crystal & space group & system & expt. & functional & remark & result \\
\hline
the aqueous conversion of [Cr(C2H7NO)(H2O)5]³⁺ (octahedral, quartet, ligand bound by 1 alcohol O, protonated at amine N) to [Cr(C2H7NO)(H2O)4]³⁺ (octahedral, quartet, ligand bound by 1 alcohol OH and 1 amine N, protonated at coordinated alcohol O) & - & balanced by liquid water; ligand, in any protonation state: ethanolamine & - & PBE0-D3(BJ)/SMD//B3LYP-D4 with no outer waters & not checked against measurements & standard Gibbs energy change at 25 °C 1.9 kJ/mol \\
CsCl-type ZnLu & - & - & a = 3.491 Å (CsCl type, 298 K) & DFT-PBEsol & - & lattice constant a 3.430 Å \\
wurtzite GaN & P63mc & Li on Ga's site next to interstitial F, in its lowest form at each charge & - & DFT-r2SCAN & not checked against measurements & transition level above valence band (-1/-2) 1.37 eV; pressure coefficient of the transition level's height above the valence band (-1/-2) 8 meV/GPa; pressure coefficient of the transition level's depth below the conduction band (-1/-2) 27 meV/GPa \\
clean (111) facet of Cu & - & reaction [C4H9S]* + AlMe2(OiPr) → Me* + [C4H9S]AlMe(OiPr) (AlMe2(OiPr) = isopropoxodimethylaluminium) at a full inhibitor layer of butanethiol (bound by BuSH → C4H9S* + ½ H2; 6.1 per nm²), less one molecule per cell,, 1.48 nm² cell, gas at 10 Pa & - & transition-state theory on rev-vdW-DF2//r2SCAN+rVV10 & not checked against measurements; an unconfirmed saddle; the separated products may be too high; with estimated vibrations & log10 of the net rate per site in s⁻¹, ignoring competing reactions (150 °C) -6.3; log10 of the net rate per site in s⁻¹, ignoring competing reactions (250 °C) -5.4; log10 of the net rate per site in s⁻¹, ignoring competing reactions (350 °C) -4.8 \\
O vacancy occupied by a single H atom in amorphous In-Ga-Zn-O (In:Ga:Zn = 1:1:2) & - & mean over 4 sites with 2 In + 2 Zn around the site & - & DFT-HSE06 & a learned potential made the glass; not checked against measurements; leaves out levels buried in the valence band; some of its traps are shallow in r2SCAN, and may ionise in a larger cell & filled Kohn-Sham defect level relative to the conduction band minimum (charge -1) -0.93 eV \\
NH$_2$/NH-terminated β-Si$_3$N$_4$(0001) (6.0 NH$_2$ nm⁻², 6.0 NH nm⁻²) & - & band of the symmetric N-C stretch of CH3 bonded to N (mixed with the rock of CH3 bonded to N; 2 modes per cell) at the reacting site after the step N-H* + SiMe2(NMe2)2 → N-SiMe(NMe2)2* + CH4, 1.5 nm² cell & - & r2SCAN+rVV10 & the product may have lower forms & mean length of the stretching bonds 1.449 Å; Cartesian force constant between the bond's two atoms (along the bond) 20.8 eV/Å²; share of the named motion in the band 42 % \\
SiCl$_2$(CH$_3$)$_2$/Ni(111) & - & - & - & rev-vdW-DF2 & - & shortest bond from adsorbate Cl to surface Ni 2.48 Å; C-Si bond length within the adsorbate 1.85 Å; longest Si-Cl bond length within the adsorbate 2.13 Å \\
Nb_Zr defect in a free-standing 1T-ZrSe$_2$ monolayer & - & - & - & rev-vdW-DF2 & such values missed their lab check & transition level above valence band (+1/0) 0.21 eV; transition level below conduction band (+1/0) 0.25 eV; transition level relative to the vacuum level (+1/0) -5.55 eV; transition level above valence band (0/-1) 0.48 eV; transition level below conduction band (0/-1) -0.03 eV; transition level relative to the vacuum level (0/-1) -5.28 eV \\
Mo$_3$Al$_8$ & C2/m & (011) top surface, current along [100], single crystal with fully diffuse surfaces & - & r2SCAN + a Boltzmann size-effect model & not checked against measurements; its bulk resistivity comes from a calculation that missed its lab check; it has a gap in HSE06, so may be no metal & thin-film resistivity at 295 K (5 nm thick) 547 μΩ cm; thin-film resistivity at 295 K (10 nm thick) 386 μΩ cm; thin-film resistivity at 295 K (20 nm thick) 290 μΩ cm \\
the reaction AlF2I* → AlFI* + F* on Al/Ir-terminated IrAl(110) & - & - & - & r2SCAN+rVV10//rev-vdW-DF2 & this method puts whole depositions too far uphill; a pose with a barely broken bond is lower & reaction energy (each species adsorbed separately) 1.09 eV \\
bcc wolfram & - & substitutional Ti (TiW) & - & DFT-r2SCAN & the same calculation in PBEsol missed its lab check & isotropic principal value of the elastic dipole (positive if it expands the crystal) -1.1 eV \\
surface decomposition of CH$_3$CHCHN(CH$_2$)CH$_2$* to CH$_2$CHCHN(CH$_2$)CH$_2$* + H* on the Si termination of NiSi$_2$(111) & - & - & - & optB88-vdW//rev-vdW-DF2 & not checked against measurements & reaction energy (each species adsorbed separately) 0.56 eV \\
cubic SiC (3C, F-43m) doped with 7.6×10²⁰ cm⁻³ Sb (1.56% of the C sites) & - & periodic array of neutral dopants, at the undoped r2SCAN lattice, no spin-orbit coupling & - & TASK on r2SCAN geometries & not checked against measurements & Fermi level above the conduction band edge (undoped host with as many electrons in jellium) 0.451 eV \\
bare Ge(100), with buckled dimers (p(2×2)) & - & F atom (bonded to Ge of the surface; one of 2 alike) of reacted F2 (split into 2 × F (on Ge)), coverage 0.78 per nm² & - & r2SCAN on r2SCAN+rVV10 geometries & other products may be lower & Bader charge of F (ground state) -0.71 e; Bader charge of F (with the core hole, counting its charge) 0.00 e; adsorbate's gain of Bader electrons with the core hole (which overstates the charge transfer) 0.27; range of the initial-state F 1s shifts over the like atoms (highest less lowest) 0.12 eV \\
amorphous multicomponent oxide with In, Ga and Zn cations in a mole ratio of 1:1:4 & - & O atom (neighbours Ga at 1.85 Å (which has 4 O), Zn at 1.90 Å (4 O), Zn at 1.97 Å (4 O)), defect-free, quenched sample 2 & - & HSE06 ΔSCF on r2SCAN geometries & not checked against measurements; a learned potential made the glass & core-level O 1s binding-energy shift (relative to its element's mean in the defect-free film) 0.33 eV \\
zinc-blende gallium monoarsenide & - & O–vacancy complex (OAs–VGa), charge 0, spin 1, about Cs symmetry, nucleus: As with 4 Ga at 2.45 to 2.47 Å, 4.09 Å from the atom with the most spin, mean of 2 alike & - & DD-PBE0 on HSE06 geometries & the isotropic part lacks core polarization & isotropic ⁷⁵As hyperfine coupling a 5.49 MHz; axial ⁷⁵As hyperfine coupling b (A∥ = a + 2b) 7.50 MHz \\
oxidative addition Pt(PF$_3$)$_3$(g) + Si$_2$H$_6$(g) → Pt(SiH$_3$)$_2$(PF$_3$)$_3$(g) & - & - & - & r2SCAN-D4//ωB97X-D3(BJ) & the same calculation in ωB97M-V missed its lab check on activation energies & activation enthalpy at 298 K (from separated reactants, singlet path) 11.8 kJ/mol \\
amorphous InGaZnO$_4$ generated with a cooling rate of 3 K/ps & - & O atom (bonded to 2 Ga and 1 Zn; 2.43 Å from the defect) at interstitial H (charge -1; as H on metal; nearest metals In at 1.9 Å, In at 2.0 Å, Ga at 2.7 Å, Ga at 2.8 Å and Zn at 3.0 Å) & - & HSE06 on r2SCAN geometries & such values missed their lab check; a learned potential made the glass; usually not the lowest form at this charge & quadrupole coupling C_Q of ¹⁷O 4.17 MHz \\
SiF$_3$* -> SiF$_2$* + F* on RhSi(011) with the MnP structure, Si-terminated, in the b < a < c setting & - & - & - & rev-vdW-DF2 & not checked against measurements & reaction energy (each species adsorbed separately) -0.37 eV \\
hydrogen-terminated silicon (100)-(2×1) with one hydrogen atom at each end of every dimer & - & band of the rock of CH3 bonded to C (mixed with the N-C stretch of CH3 bonded to N; the lower in wavenumber of 2 such; one mode per cell) at the reacting site after the step Si-H* + Hf(NEtMe)4 → Si-NEtMe* + HfH(NEtMe)3, 1.2 nm² cell & - & rev-vdW-DF2 & the product may have lower forms & harmonic wavenumber 990 cm-1 \\
YAG (yttrium aluminium garnet) & Ia$\bar{3}$d & Si at the Y position (SiY) & - & DD-RSH-CAM & this method missed its lab check & highest stable charge 1 e; lowest stable charge -1 e \\
disordered RuO2 layer on Ru(0001), with 3.8 OH per nm² (a model of ruthenium's native oxide) versus amorphous SiO2 with 4.1 OH per nm² & - & initial uptake of HfCl4 after the inhibitor aniline (100 Pa; a full layer wherever it stays), precursor at 10 Pa & - & transition-state theory on rev-vdW-DF2//r2SCAN+rVV10 (no better than guessing on published processes) & this method missed its lab check on sticking probabilities; first steps on ideal surfaces, not a film's selectivity; one patch of a glass that a learned potential made; the limits are for a further step that takes 1 s or no time; the slab has a lower form; this approach missed its lab check on selectivity; uptake on oxidised Ru is rough & lower limit of log10 of the uptake rate on oxidised Ru over that on SiO2 (150 °C) -18.5; lower limit of log10 of the uptake rate on oxidised Ru over that on SiO2 (250 °C) -15.9; lower limit of log10 of the uptake rate on oxidised Ru over that on SiO2 (350 °C) -15.5; upper limit of log10 of the uptake rate on oxidised Ru over that on SiO2 (150 °C) -14.3; upper limit of log10 of the uptake rate on oxidised Ru over that on SiO2 (250 °C) -12.2; upper limit of log10 of the uptake rate on oxidised Ru over that on SiO2 (350 °C) -10.5 \\
amorphous multicomponent oxide with In, Ga and Zn cations in a mole ratio of 1:3:6 & - & O atom (bonded to 1 In, 1 Ga and 2 Zn; 2.82 Å from the defect) at interstitial H (charge +1; as a hydroxyl; nearest metals Zn at 2.2 Å, Zn at 2.4 Å, Zn at 2.4 Å, Ga at 2.6 Å and Zn at 2.8 Å) & - & DFT-r2SCAN & not checked against measurements; a learned potential made the glass; includes a lasting rearrangement of the glass; without the cell's charged background, about 0.2 eV higher per unit of positive charge; with the core hole its sign may differ & initial-state O 1s binding-energy shift (relative to its element's mean in the defect-free film) 0.59 eV; initial-state O 1s binding-energy shift (relative to the same atom without the defect) 0.10 eV \\
SiH$_2$Cl$_2$/bixbyite-In$_2$O$_3$(111) (clean surface) & - & coverage 0.56 per nm², reacted: split into SiH2Cl (on O) and Cl (on In), 1 Si-Cl bond opened & - & RPBE-D3//r2SCAN+rVV10 & not checked against measurements; other products may be lower & reactive adsorption energy from the gas (negative if exothermic) -2.46 eV \\
gas-phase dissociative ionization e⁻ + MoOCl(NEtMe) → MoOCl + NEtMe⁺ (rearranged) + 2 e⁻ & - & - & - & ωB97M-V//ωB97X-D3(BJ) & not checked against measurements; a ground state's spin is unsure & thermochemical threshold energy at 0 K 8.52 eV \\
reaction Ni(tmeda)Cl2* → NiCl2* + tmeda* on Al/Ni-terminated NiAl(110) & - & tmeda: tetramethylethylenediamine & - & rev-vdW-DF2 & this method missed its lab check; the path may rise further; only an estimate, as no saddle converged & activation barrier from the adsorbed reactant 0.43 eV; energy of the transition state relative to the gas-phase reactant -1.18 eV \\
CHOH adsorbed on Si-terminated ZrSi2(021) (axes c < a < b) & - & - & - & rev-vdW-DF2 & - & shortest bond from adsorbate C to surface Si 1.82 Å; shortest bond from adsorbate C to surface Zr 2.38 Å; shortest bond from adsorbate O to surface Zr 2.42 Å; C-H bond length within the adsorbate 1.09 Å; C-O bond length within the adsorbate 1.41 Å; O-H bond length within the adsorbate 0.99 Å \\
wurtzite Al$_{0.75}$Sc$_{0.25}$N doped with Be on 18.8% of cation sites and charge-compensated by vacancies on 6.25% of the N sites & - & stress-free, one quasi-random Al27Sc12Be9N45 cell & - & r2SCAN+rVV10 & - & mean Born effective charge of Al (perpendicular to c) 2.56 e; mean Born effective charge of Al (along c) 2.66 e; mean Born effective charge of Be (perpendicular to c) 1.68 e; mean Born effective charge of Be (along c) 1.81 e; mean Born effective charge of Sc (perpendicular to c) 2.99 e; mean Born effective charge of Sc (along c) 3.38 e \\
CH$_2$CH adsorbed on the Al-terminated Al$_3$Ti(110) surface & - & - & - & rev-vdW-DF2 & this method missed its lab check & formation energy (against CH4(g) and H2(g)) 2.13 eV \\
1 ML pseudomorphic Ag/Pt(111) & - & - & - & RPBE & the added element's arrangement is assumed & work function 4.47 eV \\
gaseous SH(OiPr) & - & name: hydrido(isopropoxo)sulfur & - & r2SCAN-D4//ωB97X-D3(BJ) & not checked against measurements; the ion is at best metastable & adiabatic ionization energy 8.28 eV \\
gas-phase dissociative ionization e⁻ + CoCp(CO)(N2) → Co(CO)(N2) + Cp⁺ + 2 e⁻ & - & - & - & B2GP-PLYP-D3(BJ)//ωB97X-D3(BJ) & not checked against measurements; a ground state's spin is unsure; spin-contaminated & thermochemical threshold energy at 0 K 11.40 eV \\